DFT results

Q: What does PBEsol + Kubo-Greenwood give for randomly distributed Si vacancies in orthorhombic nickel monosilicide in Pnma (Si-site fraction 24%, overall site fraction 12.0/100, no phonons, direction-averaged) (remark: not checked against measurements; the lattice partly rebuilt itself on relaxing; a cell changed shape, which a film might not allow)?
A: The residual resistivity is 151 μΩ cm and the residual resistivity per defect concentration is 13 μΩ cm per % of sites.

Task: estimate the LDA + Kubo-Greenwood on PBEsol geometries result for site-exchange disorder in cubic Al2Lu in Fd-3m (LRO parameter 0.01, ordered = 1, random = 0, no phonons, orientation-averaged) (remark: not checked against measurements; the lattice partly rebuilt itself on relaxing; a cell changed shape, which a film might not allow).
Answer: residual resistivity 123 μΩ cm